Simulation summary

[r2SCAN+rVV10] SrCaRu in C2/m: stiffness coefficient c11 = 42.4 GPa, stiffness coefficient c12 = 17.7 GPa, stiffness coefficient c13 = 14.5 GPa, stiffness coefficient c22 = 75.5 GPa, stiffness coefficient c23 = 20.8 GPa, stiffness coefficient c33 = 34.8 GPa
[r²SCAN] Ti₂Fe₂CoIrGa₂ in P-4m2: stiffness coefficient c11 = 374 GPa, stiffness coefficient c12 = 89.1 GPa, stiffness coefficient c13 = 125 GPa, stiffness coefficient c33 = 349 GPa, stiffness coefficient c44 = 142 GPa, stiffness coefficient c66 = 111 GPa
[r²SCAN] Pt₂FeAl in P4/mmm: stiffness coefficient c11 = 396 GPa, stiffness coefficient c12 = 76.1 GPa, stiffness coefficient c13 = 162 GPa, stiffness coefficient c33 = 297 GPa, stiffness coefficient c44 = 96.0 GPa, stiffness coefficient c66 = 64.9 GPa
[r²SCAN] Si(SeO₃)₂ in P2₁/c: stiffness coefficient c46 = 8.6 GPa